At the harmonic transition-state theory on RPBE//rev-vdW-DF2 level, the reaction Rh(acac)3* → Rh(CH3C(O)CHC(CH2)O)(acac)2* + H* on Rh(111) precovered with 2.5 CH3 per nm² (1.57 nm² cell, acac: acetylacetonate) (remark: the search may have missed a lower arrangement of the layer; any barrier to entering the layer is left out; may be too fast, as any rise to the separated fragments isn't counted) shows a log10 of the reactive sticking coefficient at 300 °C, neglecting site blocking by the layer of -24.2. At the harmonic transition-state theory on optB88-vdW//rev-vdW-DF2 level, the decomposition of N2H4* to NH2NH* + H* on the (110) surface of molybdenum precovered with ethylbenzene at 1.1 molecules per square nanometer (1.75 nm² cell, PhEt: ethylbenzene) (remark: the same calculation in rev-vdW-DF2 missed its lab check on clean surfaces' barriers; any barrier to entering the layer is left out) shows a log10 of the reactive sticking coefficient at 300 °C, neglecting site blocking by the layer of 0.0. According to harmonic transition-state theory on rev-vdW-DF2, the reaction Co(iPr-amd)2* → Co(CH3CH(CH3)NC(CH2)NCH(CH3)CH3)(iPr-amd)* + H* on Si-terminated CoSi2(111) precovered with 5.4 Cl per nm² (1.49 nm² cell, iPr-amd: N,N'-diisopropylacetamidinate) (remark: this method missed its lab check on clean surfaces' barriers; may be too fast, as any rise to the separated fragments isn't counted) has a log10 of the reactive sticking coefficient at 300 °C, neglecting site blocking by the layer of -0.5. According to harmonic transition-state theory on rev-vdW-DF2, the reaction Ru(EtCp)2* → Ru(cyclo[C(CHCH3)CHCHCHCH])(EtCp)* + H* on Ru(0001) precovered with 0.6 (EtCp) per nm² (slab area 1.59 × 10⁻¹⁴ cm² per cell) (remark: this method missed its lab check on clean surfaces' barriers; any barrier to entering the layer is left out; may be too fast, as any rise to the separated fragments isn't counted) has a log10 of the reactive sticking coefficient at 300 °C, neglecting site blocking by the layer of 0.0. According to harmonic transition-state theory on optB88-vdW//rev-vdW-DF2, O2* dissociation to 2 O* on Ir(111) pre-covered with 5.8 O atoms/nm² (slab area 1.03 × 10⁻¹⁴ cm² per cell) (remark: the same calculation in rev-vdW-DF2 missed its lab check on clean surfaces' barriers; any barrier to entering the layer is left out) has a log10 of the reactive sticking coefficient at 300 °C, neglecting site blocking by the layer of 0.0. At the harmonic transition-state theory on optB88-vdW//rev-vdW-DF2 level, the reaction Al(C2H5)3* → Al(C2H5)2* + C2H5* on Al-terminated θ-CuAl2(001) precovered with 2.2 dmap per nm² (1.83 nm² cell, dmap: 1-dimethylamino-2-propoxide) (remark: the same calculation in rev-vdW-DF2 missed its lab check on clean surfaces' barriers; the layer rearranges into a higher form than its reference, and a lower one may exist; may be too fast, as any rise to the separated fragments isn't counted) shows a log10 of the reactive sticking coefficient at 300 °C, neglecting site blocking by the layer of -4.9. According to harmonic transition-state theory on RPBE//rev-vdW-DF2, SiFI3(ads) → SiI3(ads) + F(ads) on Si-terminated RhSi(011) (MnP type, axes b < a < c) (remark: the path may rise further; only an estimate, as no saddle converged; a reactant or product has no intact minimum; further bonds break past the saddle) has a log₁₀ of the surface reaction probability per collision from the gas phase at 300 °C of -11.9. At the harmonic transition-state theory on r2SCAN+rVV10//rev-vdW-DF2 level, Al(C2H5)3* → Al(C2H5)2* + C2H5* on Al-terminated RuAl(100) with 14.9 preadsorbed Al atoms/nm² (slab area 1.07 × 10⁻¹⁴ cm² per cell) (remark: the same calculation in rev-vdW-DF2 missed its lab check on clean surfaces' barriers; the layer is metastable; no saddle, as the path falls straight to the products; may be too fast, as any rise to the separated fragments isn't counted) shows a log₁₀ of the surface reaction probability per collision from the gas phase at 300 °C of 0.0. At the harmonic transition-state theory on optB88-vdW//rev-vdW-DF2 level, the reaction MoO2Cl2* → MoOCl2* + O* on Si-terminated tetragonal MoSi2(112) precovered with 7.3 O per nm² (1.24 nm² cell) (remark: the same calculation in rev-vdW-DF2 missed its lab check on clean surfaces' barriers; the layer has a lower arrangement that the search missed; the surface itself rearranges; may include a further rebuilding of the surface; only an estimate, as no saddle converged; may be too fast, as any rise to the separated fragments isn't counted) shows a log10 of the reactive sticking coefficient at 300 °C, neglecting site blocking by the layer of 0.0. At the harmonic transition-state theory on RPBE//rev-vdW-DF2 level, the reaction Si2H6* → SiH3SiH2* + H* on Si-terminated C54-TiSi2(111) precovered with 4.4 CH3CH(CH3)O per nm² (1.36 nm² cell) (remark: the layer has a lower arrangement that the search missed; the surface itself rearranges; counts from the reactant's rearranged layer; the top may be too high, as its layer is in a higher form than the reactant's; the search may have missed a lower arrangement of the layer; the barrier may be far too high, as the top wasn't joined to the reactant; no saddle, as the path falls straight to the products; further bonds break past the saddle) shows a log10 of the reactive sticking coefficient at 300 °C, neglecting site blocking by the layer of -22.8. At the harmonic transition-state theory on rev-vdW-DF2 level, the reaction AlH3(N(CH3)3)* → AlH2(N(CH3)3)* + H* on Al/Sc-terminated Al3Sc(111) precovered with 10.3 Sc per nm² (slab area 1.16 × 10⁻¹⁴ cm² per cell) (remark: this method missed its lab check on clean surfaces' barriers; the saddle has no imaginary mode on a rigid slab; may be too fast, as any rise to the separated fragments isn't counted) shows a log₁₀ of the surface reaction probability per collision from the gas phase at 300 °C of 0.0. At the harmonic transition-state theory on rev-vdW-DF2 level, the reaction Al(C2H5)3* → Al(C2H5)2* + C2H5* on Al/Ni-terminated NiAl(110) precovered with 6.4 Cl per nm² (slab area 0.94 × 10⁻¹⁴ cm² per cell) (remark: this method missed its lab check on clean surfaces' barriers; the layer rearranges into a higher form than its reference, and a lower one may exist; the search may have missed a lower arrangement of the layer; may be too fast, as any rise to the separated fragments isn't counted) shows a log10 of the reactive sticking coefficient at 300 °C, neglecting site blocking by the layer of -2.0.